Calculated properties

bare W(110), surface W atom (bonded to 10 W, and to F of the adsorbate; 0.1 Å above the adsorbate-free surface's top heavy atom; one of 3 alike) beside intact adsorbed HfF4, coverage 0.88 per nm² / PBEsol ΔSCF on r2SCAN+rVV10 geometries (remark: its lab check passed, but had no case like this) / W 4f7/2 BE (vs. E_F, one-point calibration to experiment): 31.51 eV / W 4f7/2 CLS relative to the substrate component: 0.12 eV